Calculated properties

[r2SCAN+rVV10//rev-vdW-DF2] reaction Al(CH3)2(Cp)* → Al(CH3)2* + (Cp)* on Al-terminated NiAl(100) (remark: the same calculation in rev-vdW-DF2 missed its lab check; an adsorbate's ring lies on the surface, and has nearly left its metal; no saddle was found on the path): ΔE_max of the proposed path vs. adsorbed reactant = 0.11 eV
[rev-vdW-DF2] *C2H2 + *O → *CHC + *OH on Ir(100): C-H bond length in the transition state (breaking bond) = 1.39 Å, H···O distance in the TS geometry (bond making) = 1.30 Å, ν_imag of the transition state (magnitude, slab frozen) = 1622 1/cm, net Bader charge of the adsorbate at the transition state = -0.99 e, ZPE correction to the forward barrier = -0.13 eV
[HSE06 hybrid DFT] rhombohedral Bi2Te3 in R-3m, Si on Bi's site, with the pure elements as reservoirs (remark: not checked against measurements): midgap formation energy = 1.23 eV, favored charge state for the Fermi level at the gap center = -1 e, E_form at the VBM (q = +1) = 0.87 eV, E_form at the VBM (q = -1) = 1.66 eV
[PBEsol on HSE06 geometries] bixbyite In2O3 in Ia-3, Mg(In)-Hf(In) associate, charge +1, spin 1/2, on the In site with 6 O at a mean 2.18 Å and the In site with 6 O at a mean 2.19 Å, about C1 symmetry, nucleus: Mg with 6 O at 2.12 to 2.20 Å, part of the defect, 2.18 Å from the atom with the most spin (remark: the isotropic part lacks core polarization): ²⁵Mg isotropic hyperfine coupling constant = 1.78 MHz, axial component b of the ²⁵Mg hyperfine tensor (A_∥ = A_iso + 2b) = -0.15 MHz
[B3LYP-D4/C-PCM] first intermediate in the aqueous cleavage of the Ge-Ge bond of Ge(GeH3)(OH)2-GeH3 (a cluster model of germanium) by water, 4 further explicit waters, in pure water, associative path; at this point: adduct: d(Ge–Ge) for the bond to the leaving group = 2.447 Å
[rev-vdW-DF2] Ru(cyclo[C(CH2CH2)CHCHCHCH])(EtCp) adsorbed on Al/Ru-terminated RuAl(110) (remark: an adsorbate's ring lies on the surface, and has nearly left its metal): net atoms-in-molecules (AIM) charge of the adsorbate = -1.14 e, change in work function due to adsorption of one adsorbate per 1.77 nm² = -0.96 eV, highest harmonic wavenumber of the adsorbate = 3149 1/cm
[PBEsol ΔSCF on r2SCAN+rVV10 geometries] clean h-La2O3(0001) surface, surface O atom (bonded to 4 La; 1.3 Å below the adsorbate-free surface's top heavy atom; one of 2 alike) beside reacted Si2Cl6 (split into Cl4Si2 (on La and O) and 2 × Cl (on La)), coverage 0.83 per nm² (remark: its lab check passed, but had no case like this; other products may be lower; a little less sure, as it converged slowly): O 1s binding energy (referenced to the vacuum level of the adsorbate-free surface, calibrated to one measured line) = 533.22 eV
[HSE06 hybrid DFT] AlN, Ti(Al), charge 0, spin 1/2, about Cs symmetry, nucleus: N with 3 Al at 1.86 to 1.88 Å and 1 Ti at 2.00 Å, 2.0 Å from the atom with the most spin, mean of 2 alike: nitrogen-14 hyperfine interaction tensor eigenvalue closest to zero = -0.35 MHz, principal component of A(¹⁴N) with the second-largest magnitude = -3.23 MHz, principal ¹⁴N hyperfine coupling constant of largest magnitude = -3.83 MHz, core polarisation term of the ¹⁴N isotropic HFCC = -0.15 MHz
[r2SCAN meta-GGA] GaN in P63mc, primary knock-on nitrogen atom, wurtzite structure, bonded to 4 Ga, 192-atom cell at 0 K, kicked along [-1 0.57 0.43 0.55], 33° from pointing at a bonded neighbour, on a line that passes 1.1 Å from the Ga atom 1.6 Å ahead, one trajectory after a recoil of 17.2 eV (remark: not checked against measurements): trajectory's peak potential energy above that of the defect-free crystal = 14.01 eV
[r2SCAN meta-GGA] CoAl in Pm-3m, in tension along [100], other stresses relaxed (remark: this method missed its lab check; run without spin, though a magnetic state lies lower at the highest stress; in r2SCAN an instability sets in before the peak): ideal strength in tension (first peak of the true stress vs. strain curve) = 48.5 GPa, ratio of theoretical strength to Young's modulus (σ_th/E) = 0.172
[RPBE on rescaled r2SCAN geometries] TaSi2 in P6222, substrate-free layer, 0.87 nm thick, parallel to the (0001) plane, 4 atomic layers: Fermi-level DOS per atom = 0.725 states/(eV atom)
[optB86b-vdW on r2SCAN geometries] NbC in Fm-3m, Os migration by the vacancy mechanism, on C's site, paired with a vacancy of C, rich limits set by the pure elements or spontaneous vacancies, ignoring other compounds (remark: the same calculation in r2SCAN missed its lab check; diffusion in real samples may be far faster): activation energy of diffusion with equilibrium vacancies, Nb-rich = 2.31 eV, activation energy of diffusion with equilibrium vacancies, C-rich = 2.44 eV
[r2SCAN meta-GGA] interstitial hydrogen near the interface between HfO2 and Si(001), 0.8 Å into the amorphous HfO2 from interface 2, the lower (001) face of Si against HfO2, bonded to 1 O at charge +1, bonded to 2 Hf at charge -1 (remark: one site in one model; shallow levels aren't counted; its depth differs with its charge): thermodynamically stable charge state with the Fermi level at the Si valence band maximum = 1 e, stable charge q with the Fermi energy at the bottom of the Si conduction band = -1 e
[rev-vdW-DF2] CH3OH* → CH2OH* + H* on ethylbenzene-precovered Mo(321) (1.2 molecules/nm²), 1.67 nm² cell, PhEt: ethylbenzene (remark: this method missed its lab check on clean surfaces' barriers; any barrier to entering the layer is left out): apparent activation barrier, referenced to the gas-phase reactant = -0.24 eV
[LAK on r2SCAN geometries] amorphous Ga-Zn oxide (Ga:Zn = 2:1), O atom (bonded to 2 Ga and 1 Zn at 1.85 to 1.98 Å) (the lower in coupling of 2 such), defect-free, quenched sample 3 (remark: such values missed their lab check; a learned potential made the glass): ¹⁷O quadrupole coupling constant (C_Q) = 3.51 MHz
[rev-vdW-DF2//r2SCAN+rVV10] hydroxylated m-HfO2(-111), OH_t = 2.3 nm⁻² and OH_br = 2.3 nm⁻² (t = terminal, br = bridging), reaction O-H* + HfI4 → O-HfI3* + HI (first ligand exchange), 1.31 nm² cell (remark: r2SCAN+rVV10 missed its lab check on barriers; a higher saddle may lie on the way; a lower path may exist; other bonds change too; the path ends above the lowest product, and the step's own rise may be far lower): overall reaction barrier, maximum energy rise from any state to a subsequent state, including product desorption = 1.08 eV